First-principles data

When orthorhombic chromium(V) fluoride (space group Pbcm, orthorhombic) is calculated with r²SCAN, the highest spin magnetic moment among all atomic sites is 0.881 Bohr magnetons.
We ran optB88-vdW on the (11$\bar{2}$0) trigonal MgInVCl$_{6}$ surface (space group P312, trigonal) (9.5 Å thick) and found that its highest spin magnetic moment among all atomic sites is 2.074 Bohr magnetons.
When the (11$\bar{2}$0) rhombohedral BaOsF$_{6}$ surface (space group R$\bar{3}$, rhombohedral) (11.2 Å thick) is calculated with HSE, the highest spin magnetic moment among all atomic sites is 1.231 Bohr magnetons.
We ran TPSS on cubic Cs$_{2}$InCrCl$_{6}$ (space group Fm$\bar{3}$m, cubic) (remark: not the ground state) and found that its highest spin magnetic moment among all atomic sites is 2.894 Bohr magnetons.
We ran HSE on the (11-20) surface of KHoS2 (space group R-3m) (8.0 Å film) (remark: not the ground state) and found that its highest spin magnetic moment among all atomic sites is 3.957 Bohr magnetons.
When a substitutional P impurity at the O site (2-fold site) in orthorhombic NaCdVO$_{4}$ (space group Cmcm, orthorhombic) (sublattice concentration 1/16) is calculated with HSE (remark: doubtful: the result may have an error that comes from the set-up or the analysis), the highest spin magnetic moment among all atomic sites is 0.467 Bohr magnetons.
We ran SCAN+rVV10 on the (100) surface of CrAsTe (space group Pca21) (12.6 Å film) and found that its highest spin magnetic moment among all atomic sites is 3.340 Bohr magnetons.
When hexagonal KCoCl$_{3}$ (space group P6$_{3}$/mmc, hexagonal) is calculated with SCAN+rVV10, the highest spin magnetic moment among all atomic sites is 2.632 Bohr magnetons.
We ran TM on Cs2CuMnI6 (space group I4/mmm) and found that its highest spin magnetic moment among all atomic sites is 3.990 Bohr magnetons.
When the (11$\bar{2}$0) trigonal BaFeO$_{6}$I surface (space group P312, trigonal) (5.2 Å thick) is calculated with TASK (remark: not the ground state), the highest spin magnetic moment among all atomic sites is 2.497 Bohr magnetons.
When the (100) surface of BaCuCoF6 (space group C2) (11.2 Å film) is calculated with GGA-PBEsol, the highest spin magnetic moment among all atomic sites is 2.714 Bohr magnetons.
When Hf substituting for Sc in Sc3MoO6 (space group R-3) (1 in 12) is calculated with r²SCAN, the highest spin magnetic moment among all atomic sites is 1.887 Bohr magnetons.